DFT results

## TaV2Ga (space group P4/mmm, #123), Pb dopant on a Ga site (Pb_Ga), 1 of 8 replaced
DFT-r2SCAN results
energy of substitution: 1.76 eV

## Al6PAs5 (space group C222, #21), Sn dopant on an As site (Sn_As) (site 1 of 3), 1 of 10 replaced
optB86b-vdW results
remark: doubtful: it includes the strain energy of another functional's geometry
energy of substitution: 2.34 eV

## Cs4CdZnPb2 (space group C2/m, #12), Hg dopant on a Zn site (Hg_Zn), 1 of 4 replaced
r2SCAN+rVV10 results
energy of substitution: -0.40 eV

## Au3Cu2Zn3 (space group P-62m, #189), Pd dopant on an Au site (Pd_Au), 1 of 9 replaced
DFT-r2SCAN results
energy of substitution: -0.60 eV

## TaSn3S4Se4 (space group Pm, #6), Cl dopant on a Se site (Cl_Se) (site 1 of 3), 1 of 8 replaced
HSE06+D3(BJ) results
energy of substitution: -0.75 eV

## CaIrO3-type magnesium metasilicate, Nb dopant on a Mg site (Nb_Mg), 1 of 12 replaced
r2SCAN+rVV10 results
remark: doubtful: it includes the strain energy of another functional's geometry
energy of substitution: 5.53 eV

## CaPd2Au4 (space group I4/mmm, #139), Cd dopant on an Au site (Cd_Au), 1 of 16 replaced
DFT-HSE06 results
energy of substitution: -0.36 eV

## CsGdMnSe3 (space group Cmcm, #63), I dopant on a Se site (I_Se) (next to 2 Mn), 1 of 18 replaced
PET-OMat-S (machine-learned potential) results
remark: not the ground state
energy of substitution: 0.92 eV

## rutile nickel(II) fluoride, In dopant on a Ni site (In_Ni), 1 of 8 replaced
r2SCAN+rVV10 results
energy of substitution: 0.67 eV

## BaMgZn2Al2 (space group P-3m1), Ga substituting for Zn, 1 in 8
r2SCAN+SOC results
remark: doubtful: it includes the strain energy of another functional's geometry
energy of substitution: -0.24 eV

## WRh3 (space group P63/mmc, #194), Ti dopant on a W site (Ti_W), 1 of 6 replaced
r2SCAN+rVV10 results
energy of substitution: -1.87 eV

## AgZnInSe3 (space group Cm, #8), Hg dopant on an In site (Hg_In), 1 of 6 replaced
r2SCAN+rVV10 results
energy of substitution: 1.59 eV

## YZr11 (space group P6/mmm, #191), Hf dopant on an Y site (Hf_Y), 1 of 4 replaced
DFT-r2SCAN results
energy of substitution: 0.03 eV

## InGaAlSb3 (space group Amm2, #38), Si dopant on an Al site (Si_Al), 1 of 4 replaced
DFT-HSE06 results
energy of substitution: 0.92 eV

## TaCoAl5 (space group P4/mmm, #123), Ru dopant on a Co site (Ru_Co), 1 of 4 replaced
DFT-PBEsol results
energy of substitution: -0.14 eV

## Nb3TiC2Ge2 (space group P3m1, #156), Zr dopant on a Ti site (Zr_Ti), 1 of 4 replaced
SG4 results
remark: doubtful: it includes the strain energy of another functional's geometry
energy of substitution: 0.08 eV

## Pd2TlSe3 (space group P-3m1, #164), Cd dopant on a Tl site (Cd_Tl), 1 of 6 replaced
MACE-MPA-0+D3(BJ) (machine-learned potential) results
energy of substitution: 0.08 eV

## Zr2Zn3Ga3 (space group Pmmm), Ge substituting for Ga (next to 2 Ga, 6 Zn and 4 Zr), 1 in 12
PET-MAD-S 1.6 (machine-learned potential) results
energy of substitution: 0.10 eV

## AgHS (space group C2/m, #12), Se dopant on a S site (Se_S), 1 of 16 replaced
DFT-r2SCAN results
energy of substitution: 0.27 eV

## GaGe2Bi (space group I-42d), Al substituting for Ge, 1 in 16
MACE-MPA-0 (machine-learned potential) results
energy of substitution: 0.20 eV

## KSrNb2O6 (space group Cmmm, #65), C dopant on an O site (C_O) (site 1 of 2), 1 of 18 replaced
DFT-r2SCAN results
energy of substitution: 6.23 eV

## Sr4AuN2I (space group R-3m, #166), Te dopant on an I site (Te_I), 1 of 4 replaced
DFT-HSE06 results
remark: doubtful: it includes the strain energy of another functional's geometry
energy of substitution: 1.91 eV

## Ti6Al2O (space group Fm-3m, #225), Pb dopant on a Ti site (Pb_Ti), 1 of 24 replaced
DFT-r2SCAN results
energy of substitution: 2.84 eV

## stannite-type CZTSe, O dopant on a Se site (O_Se), 1 of 16 replaced
MACE-MPA-0+D3(BJ) (machine-learned potential) results
energy of substitution: -0.96 eV